formula	case	theory	remark	result
C₂H₄* → CH₂CH* + H* on Ru(0001)	-	harmonic transition-state theory on rev-vdW-DF2	this method missed its lab check on barriers	log10 of the rate constant of the forward reaction in s⁻¹ at 200 °C 11.2; log10 of the rate constant of the forward reaction in s⁻¹ at 300 °C 11.6; log10 of the rate constant of the forward reaction in s⁻¹ at 400 °C 11.8; common logarithm of the rate constant of the back reaction in s⁻¹ per site, at 300 °C and unit coverages 7.9; log10 of the reactive sticking probability at 300 °C 0.0
CHCO* → CHC* + O* on W(110)	-	harmonic transition-state theory on optB88-vdW//rev-vdW-DF2	the same calculation in rev-vdW-DF2 missed its lab check on barriers	log10 of the rate constant of the forward reaction in s⁻¹ at 200 °C 5.2; log10 of the rate constant of the forward reaction in s⁻¹ at 300 °C 6.6; log10 of the rate constant of the forward reaction in s⁻¹ at 400 °C 7.5; common logarithm of the rate constant of the back reaction in s⁻¹ per site, at 300 °C and unit coverages -11.4
surface dissociation step Al(C₂H₅)₃F* + * → Al(C₂H₅)₃* + F* on Al/Rh-terminated RhAl(110)	-	harmonic transition-state theory on r²SCAN+rVV10//rev-vdW-DF2	the same calculation in rev-vdW-DF2 missed its lab check on barriers; a bond is so stretched that an adsorbate may be little more than its pieces	log10 of the rate constant of the forward reaction in s⁻¹ at 200 °C 7.1; log10 of the rate constant of the forward reaction in s⁻¹ at 300 °C 8.1; log10 of the rate constant of the forward reaction in s⁻¹ at 400 °C 8.8
Ir(acac)3(ad) → Ir(acac)2(ad) + acac(ad) at the iridium (211) surface	acac: acetylacetonate	harmonic transition-state theory on optB88-vdW//rev-vdW-DF2	the same calculation in rev-vdW-DF2 missed its lab check on barriers; DFT didn't follow the whole path	log10 of the rate constant of the forward reaction in s⁻¹ at 200 °C 1.3; log10 of the rate constant of the forward reaction in s⁻¹ at 300 °C 3.4; log10 of the rate constant of the forward reaction in s⁻¹ at 400 °C 4.9; common logarithm of the rate constant of the back reaction in s⁻¹ per site, at 300 °C and unit coverages -24.4; log10 of the reactive sticking probability at 300 °C 0.0
reaction Al(N(CH3)2)Cl* → Al(N(CH3)2)* + Cl* on Al-terminated θ-CuAl2(001)	-	harmonic transition-state theory on r²SCAN+rVV10//rev-vdW-DF2	the same calculation in rev-vdW-DF2 missed its lab check on barriers; the surface itself rearranges	log10 of the rate constant of the forward reaction in s⁻¹ at 200 °C 3.9; log10 of the rate constant of the forward reaction in s⁻¹ at 300 °C 5.4; log10 of the rate constant of the forward reaction in s⁻¹ at 400 °C 6.5; common logarithm of the rate constant of the back reaction in s⁻¹ per site, at 300 °C and unit coverages 10.4
formation of cyclo[C(CHCH₃)CHCHCHCH]* and H* from adsorbed C5H4Et on Co(0001)	-	harmonic transition-state theory on RPBE//rev-vdW-DF2	-	log10 of the rate constant of the forward reaction in s⁻¹ at 200 °C 6.4; log10 of the rate constant of the forward reaction in s⁻¹ at 300 °C 7.5; log10 of the rate constant of the forward reaction in s⁻¹ at 400 °C 8.3; common logarithm of the rate constant of the back reaction in s⁻¹ per site, at 300 °C and unit coverages 8.2
CH₂NCH* → CH₂NC* + H* on Cu(111)	-	harmonic transition-state theory on optB88-vdW//rev-vdW-DF2	the same calculation in rev-vdW-DF2 missed its lab check on barriers	log10 of the rate constant of the forward reaction in s⁻¹ at 200 °C 6.1; log10 of the rate constant of the forward reaction in s⁻¹ at 300 °C 7.6; log10 of the rate constant of the forward reaction in s⁻¹ at 400 °C 8.6; common logarithm of the rate constant of the back reaction in s⁻¹ per site, at 300 °C and unit coverages 6.2
SiH₄(ads) → SiH₃(ads) + H(ads) on acetylacetonate-covered Rh(111) (1.9 ligands/nm²)	1.57 nm² cell, acac: acetylacetonate	harmonic transition-state theory on optB88-vdW//rev-vdW-DF2	the same calculation in rev-vdW-DF2 missed its lab check on clean surfaces' barriers; an adsorbed state may be short-lived; it may split as it lands; the saddle is mainly another motion than the bond's breaking	log10 of the rate constant of the forward reaction in s⁻¹ at 200 °C 11.5; log10 of the rate constant of the forward reaction in s⁻¹ at 300 °C 11.6; log10 of the rate constant of the forward reaction in s⁻¹ at 400 °C 11.7
the reaction SiClI2* → SiI2* + Cl* on Si-terminated Mo3Si(110)	-	harmonic transition-state theory on RPBE//rev-vdW-DF2	-	log10 of the rate constant of the forward reaction in s⁻¹ at 200 °C 6.1; log10 of the rate constant of the forward reaction in s⁻¹ at 300 °C 7.3; log10 of the rate constant of the forward reaction in s⁻¹ at 400 °C 8.1; common logarithm of the rate constant of the back reaction in s⁻¹ per site, at 300 °C and unit coverages 10.3
surface reaction CH₂CHCH₂* → CH₂CHCH* + H* on the Si-terminated PtSi(011) surface (axes b < a < c)	-	harmonic transition-state theory on RPBE//rev-vdW-DF2	-	log10 of the rate constant of the forward reaction in s⁻¹ at 200 °C 3.6; log10 of the rate constant of the forward reaction in s⁻¹ at 300 °C 5.3; log10 of the rate constant of the forward reaction in s⁻¹ at 400 °C 6.5; common logarithm of the rate constant of the back reaction in s⁻¹ per site, at 300 °C and unit coverages -0.6
CH₃CH(CH₃)NCHCNCH(CH₃)CH₃_ads → CH₃CH(CH₃)NCHCNC(CH₃)CH₃_ads + H_ads on silicon-terminated NiSi₂(111)	-	harmonic transition-state theory on rev-vdW-DF2	this method missed its lab check on barriers	log10 of the rate constant of the forward reaction in s⁻¹ at 200 °C 7.3; log10 of the rate constant of the forward reaction in s⁻¹ at 300 °C 8.3; log10 of the rate constant of the forward reaction in s⁻¹ at 400 °C 9.0; common logarithm of the rate constant of the back reaction in s⁻¹ per site, at 300 °C and unit coverages 10.6
the reaction Al(C2H5)3* + TiF4* → Al(C2H5)3F* + TiF3* on Al-terminated γ-TiAl(110)	-	harmonic transition-state theory on rev-vdW-DF2	this method missed its lab check on barriers; only an estimate, as no saddle converged	log10 of the forward reaction rate per site in s⁻¹ at unit coverages and 200 °C 4.3; log10 of the forward reaction rate per site in s⁻¹ at unit coverages and 300 °C 5.8; log10 of the forward reaction rate per site in s⁻¹ at unit coverages and 400 °C 6.9